Within PBEsol on HSE06 geometries, the Ge–Si complex (Ge_{Si}–Si_{i}) in diamond cubic Si (charge +1, spin 1/2, about Cs symmetry, nucleus: Si with 4 Si at 2.35 to 2.37 Å, 4.48 Å from the atom with the most spin, mean of 2 alike) (remark: this charge is never the stable one; the isotropic part lacks core polarization) is found to have an isotropic HFCC of ²⁹Si of -59.4 MHz and an anisotropic HF interaction constant b for ²⁹Si (defined by A∥ = a + 2b) of -1.65 MHz. Within DD-PBE0 on HSE06 geometries, N on C's site next to interstitial F in 4H-SiC (space group P63mc) (4H polytype, charge +1, spin 1/2, on the quasi-cubic site of C, about Cs symmetry, nucleus: Si with 1 N at 1.79 Å and 3 C at 1.86 to 1.88 Å, 1.79 Å from the atom with the most spin, mean of 2 alike) (remark: this charge is never the stable one; the isotropic part lacks core polarization) is found to have an isotropic HFCC of ²⁹Si of 8.65 MHz and an anisotropic HF interaction constant b for ²⁹Si (defined by A∥ = a + 2b) of -1.06 MHz. Fe on Si's site in beta-Si3N4 (space group P63/m) (charge +1, spin 5/2, about Cs symmetry, nucleus: Si with 4 N at 1.72 to 1.74 Å, 3.1 Å from the atom with the most spin, mean of 2 alike) was studied in r2SCAN on HSE06 geometries (remark: a state with opposed spins is lower; not HSE06's ground state; the isotropic part lacks core polarization), where its isotropic HFCC of ²⁹Si equals -3.80 MHz and its anisotropic HF interaction constant b for ²⁹Si (defined by A∥ = a + 2b) equals -0.56 MHz. Within PBEsol on HSE06 geometries, the Si self-interstitial (Si_{i}) in zincblende Si0.5Ge0.5 (an ordered alloy, charge -1, spin 1/2, about C1 symmetry, nucleus: Si with 4 Ge at 2.40 to 2.41 Å, 2.96 Å from the atom with the most spin, mean of 2 alike) (remark: the state is in doubt; probably depends on the cell's size; the isotropic part lacks core polarization) is found to have an isotropic HFCC of ²⁹Si of -80.1 MHz and an anisotropic HF interaction constant b for ²⁹Si (defined by A∥ = a + 2b) of -1.65 MHz. The B–Ge complex (B_{Si}–Ge_{Si}) in α-quartz SiO2 (charge +1, spin 1, about C1 symmetry, nucleus: Si with 4 O at 1.59 to 1.69 Å, 1.69 Å from the atom with the most spin) was studied in r2SCAN on HSE06 geometries (remark: HSE06, which gave the structure, may spread the hole too far; the isotropic part lacks core polarization), where its isotropic HFCC of ²⁹Si equals 11.1 MHz and its anisotropic HF interaction constant b for ²⁹Si (defined by A∥ = a + 2b) equals -0.28 MHz. Within HSE06, F on O's site next to a vacancy of N in Si2N2O (space group Cmc21) (charge -1, spin 1/2, about C1 symmetry, nucleus: Si with 1 O at 1.64 Å, 2 N at 1.74 to 1.76 Å and 1 Si at 2.52 Å, 3.6 Å from the atom with the most spin) (remark: the isotropic part lacks core polarization) is found to have an isotropic HFCC of ²⁹Si of -254 MHz and an anisotropic HF interaction constant b for ²⁹Si (defined by A∥ = a + 2b) of -11.0 MHz. A B dopant on a Si site (B_{Si}) in zircon-type HfSiO4 (charge 0, spin 1/2, about Cs symmetry, nucleus: Si with 4 O at 1.62 to 1.63 Å, 3.2 Å from the atom with the most spin) was studied in DD-PBE0 on HSE06 geometries (remark: the isotropic part lacks core polarization), where its isotropic HFCC of ²⁹Si equals 0.80 MHz and its anisotropic HF interaction constant b for ²⁹Si (defined by A∥ = a + 2b) equals -0.38 MHz.